DFT results

* CrNbSe5 (P2_1/m), (1 0 1) surface plane, terminated by Se over Se, Se and Se: r2SCAN+rVV10 sphere-integrated magnetic moment of the topmost chromium atoms 2.83 μ_B
* BaSr2Mn2Si4O14 (C2), (100) surface, ending in half a plane of BaMn2 over 2 O: r2SCAN+U sphere-integrated magnetic moment of the topmost manganese atoms 3.00 μ_B
* Eu5Pb3 (I4/mcm), (100) surface, ending in Eu over Pb: r²SCAN sphere-integrated magnetic moment of the topmost europium atoms 6.98 μ_B
* FeCo2Ge2 (Pmma), (100) surface, ending in half a plane of CoGe2 over FeCo: r²SCAN sphere-integrated magnetic moment of the topmost cobalt atoms 1.36 μ_B, sphere-integrated magnetic moment of the topmost iron atoms 2.88 μ_B
* Ag2Cr2GeS6 (C2/m), (010) surface, ending in half a plane of GeS2 over AgCr: r²SCAN sphere-integrated magnetic moment of the topmost chromium atoms 2.74 μ_B
* Sr2RhIrO6 (C2/m), (310) surface, ending in Sr over O: r²SCAN sphere-integrated magnetic moment of the topmost iridium atoms 0.54 μ_B, sphere-integrated magnetic moment of the topmost rhodium atoms 0.42 μ_B
* CoMnO3 (R-3), (0001) surface plane, terminated by Co over 3 O: r2SCAN+U sphere-integrated magnetic moment of the topmost cobalt atoms 2.40 μ_B, sphere-integrated magnetic moment of the topmost manganese atoms 2.55 μ_B
* FeRuO4 (P2_1/c), (0 0 1) surface plane, terminated by 2 O over FeRu: r²SCAN sphere-integrated magnetic moment of the topmost iron atoms 3.41 μ_B, sphere-integrated magnetic moment of the topmost ruthenium atoms 1.13 μ_B
* orthorhombic perovskite ScVO3, (0 0 1) surface plane, terminated by 2 O over O: r2SCAN+U sphere-integrated magnetic moment of the topmost vanadium atoms 1.41 μ_B
* Ca2Mn3O8 (C2/m), (1 1 0) surface plane, terminated by O over O and Ca: r2SCAN+U sphere-integrated magnetic moment of the topmost manganese atoms 2.39 μ_B
* Ce3AlTiS7 (P6_3), (10-10) surface plane, terminated by S over S and Ce: r²SCAN sphere-integrated magnetic moment of the topmost cerium atoms 1.18 μ_B, sphere-integrated magnetic moment of the topmost titanium atoms 1.14 μ_B
* MnNb3O6 (C2/m), (1 1 -1) surface plane, terminated by 2 O over O: r²SCAN sphere-integrated magnetic moment of the topmost manganese atoms 4.20 μ_B
* NbCrP (Pnma), (0 0 1) surface plane, terminated by Cr over P: r²SCAN sphere-integrated magnetic moment of the topmost chromium atoms 3.45 μ_B
* BaPtTaO6 (P312), (11-22) surface, ending in half a plane of O over O, half a plane of O and BaPtTa: r²SCAN sphere-integrated magnetic moment of the topmost platinum atoms 0.77 μ_B
* Sc2WMn3 (C2/m), (0 0 1) surface plane, terminated by a half layer of Mn over Sc: r²SCAN sphere-integrated magnetic moment of the topmost manganese atoms 3.92 μ_B, sphere-integrated magnetic moment of the topmost tungsten atoms 0.35 μ_B
* RbYbO2 (R-3m), (10-11) surface, ending in half a plane of Rb over O: r²SCAN sphere-integrated magnetic moment of the topmost ytterbium atoms 0.88 μ_B
* K2V3O8 (P4bm), (100) surface, ending in K over O and VO: r2SCAN+U sphere-integrated magnetic moment of the topmost vanadium atoms 0.01 μ_B
* SrLaMnTaO6 (Pc), (0 1 0) surface plane, terminated by O over O: r2SCAN+U sphere-integrated magnetic moment of the topmost manganese atoms 3.97 μ_B
* Gd5Ru2 (C2/c), (1 0 0) surface plane, terminated by Gd over Ru: r²SCAN sphere-integrated magnetic moment of the topmost gadolinium atoms 7.23 μ_B, sphere-integrated magnetic moment of the topmost ruthenium atoms 0.40 μ_B
* Cs3Cr2Cl9 (P6_3/mmc), (10-11) surface plane, terminated by Cl over Cs: r2SCAN+U+rVV10 sphere-integrated magnetic moment of the topmost chromium atoms 2.67 μ_B
* Sr4MoO6 (C2/c), (1 1 -1) surface plane, terminated by Sr2O2 over Sr: r2SCAN+U sphere-integrated magnetic moment of the topmost molybdenum atoms 1.02 μ_B
* BiNiO(AsO4) (P-1), (1 0 0) surface plane, terminated by BiO over O: r2SCAN+U sphere-integrated magnetic moment of the topmost nickel atoms 1.67 μ_B
* Mn3Sn2 (Pnma), (0 0 1) surface plane, terminated by Sn over 2 Mn: r²SCAN sphere-integrated magnetic moment of the topmost manganese atoms 3.97 μ_B
* AuCrS2 (R-3m), (10-11) surface, ending in half a plane of Cr over S: r²SCAN sphere-integrated magnetic moment of the topmost chromium atoms 2.75 μ_B